DFT results

CeNiH₄ (space group No. 11) by r2SCAN => magnetic moment 0.2 μB/atom
K₂BaUI₈ (space group No. 10) by r2SCAN+U => magnetic moment 0.2 μB/atom
V₂CuSn (space group No. 123) by r2SCAN => d ln μ/d ln V of the magnetic moment μ 1.78, bulk modulus under hydrostatic loading 119 GPa
Y5Au2Sb (space group I4/mcm) by r2SCAN => calculated bandgap energy 0.0 eV
Nb₅Ga₄ (space group No. 193) by r2SCAN => volume-normalized absorption cross section of a small nanosphere in water (400–700 nm) 13 μm²/μm³, volume-normalized absorption cross section of a small nanosphere in water (700–1350 nm) 4.0 μm²/μm³
NpSbTe (space group P4/nmm) by r2SCAN+rVV10 => magnitude of the Np spin magnetic moment with spin-orbit coupling 3.64 Bohr magnetons
Zn(VO)₂(PO₄)₂ (space group No. 43) by r2SCAN+U => ρ_calc 4.10 g/cm3
Mg₆PtAg (space group No. 166) by r2SCAN => mean atoms-in-molecules (AIM) basin volume for Mg 7.5 Å³, mean atoms-in-molecules (AIM) basin volume for Pt 54.5 Å³, mean atoms-in-molecules (AIM) basin volume for Ag 47.6 Å³
ScMoMn (space group No. 74) by r2SCAN => nearest-neighbour Mo–Mo distance 2.54 Å, Mo–Mn nearest-neighbor distance 2.63 Å, Sc–Mn nearest-neighbor distance 3.02 Å
CuCoGeS₄ (space group No. 74) by r2SCAN => hull distance 0.0 meV/atom, atomisation energy per atom 3.95 eV per atom, ρ_calc 4.70 g/cm3
SrIrSb2 (space group Cmcm) by r2SCAN+rVV10 => calculated energy gap including spin-orbit interaction 0.00 eV
C2H7N11 (space group P-1) by r2SCAN + spin-orbit coupling => valence-band spin splitting 0.00 meV, spin-splitting coefficient αVB 0.00 eV Å, conduction-electron spin splitting 0.00 meV, conduction-band spin-splitting constant α 0.00 eV Å